First-principles data

rev-vdW-DF2 gives a sheet of Sb4Se3Te3 (C2/m) (1 layer) a mean nearest-neighbour distance of 2.905 Å, an out-of-plane distance between the outermost atoms of 7.306 Å, a cell parameter a of 4.160 Å and a b of 7.198 Å.

HSE06@PBE gives zinc-blende CdSe (110) (10.8 Å thick film) an E$_{vac}$ − E$_{VBM}$ of 6.20 eV. In the lab, CdSe (phase not stated) shows an ionisation energy of 6.62 eV (single crystal, (110) face, 1x1 surface).

DFT (PBE) gives SrAg$_2$ (110) (Imma) (8.0 Å thick film) (remark: doubtful: it includes the strain energy of another functional's geometry) a surface energy γ of 0.87 J/m².

hybrid DFT (HSE06) gives a sheet of ScBiSb$_2$Se$_2$Te$_4$ (remark: doubtful: it includes the strain energy of another functional's geometry) an enthalpy of mixing from the two-dimensional end members BiSbSeTe$_2$ and ScSbSeTe$_2$ of the same structure type of 8.253 meV per atom.